Calculations on Ca2TiSnO6 [P21/c, #14] with r²SCAN yield a mean atomic volume of 12 Å³ per atom.

With r²SCAN, we obtain for BeGaAlO4 [Pnma, #62] a mean atomic volume of 9 Å³ per atom.

Calculations on Hf5Sn2B8 [P-6m2, #187] with r²SCAN yield a mean atomic volume of 12 Å³ per atom.

Calculations on Ti19O4N17 [P-1, #2] (spin polarisation off) with r²SCAN yield a mean atomic volume of 10 Å³ per atom.